Calculated properties

## InGa5B2Sb8 [R3m]
r²SCAN results
ρ: 5.626 g/cc
average nearest-neighbor distance: 2.531 Å
a-axis lattice constant: 4.224 Å
c-axis length: 83.61 Å
avg. 1NN shell distance (Sb site): 2.596 Å